Computed values

Within HSE06 on r2SCAN+rVV10 geometries, the tetragonal polymorph of ZrO$_2$ (P42/nmc) with 6.25% of its cation sites taken by Y and 6.25% by Ta (stress-free, one quasi-random Zr28Y2Ta2O64 cell) (remark: not checked against measurements) is found to have a theoretical band gap (counting any defect levels) of 5.5 eV. Within r2SCAN+rVV10, the reaction Ge-H* + Si2H6 → Ge-SiH3* + SiH4 on Si0.5Ge0.5(100)-(2×1), with one H on each dimer atom (1.22 nm² cell) (remark: one random arrangement of the alloy) is found to have a length of the new Ge-Si bond in the product of 2.37 Å.